{"formula": "bare α-Al2O3(0001)", "case": "surface Al atom (bonded to 3 O, and to N of the adsorbate; 0.4 Å above the adsorbate-free surface's top heavy atom) beside intact adsorbed NH, coverage 0.73 per nm²", "xc": "r²SCAN+rVV10", "shortest Al–O bond length [Å]": 1.70, "longest Al-O bond distance [Å]": 1.82, "aluminum–nitrogen bond distance to the adsorbate [Å]": 1.86}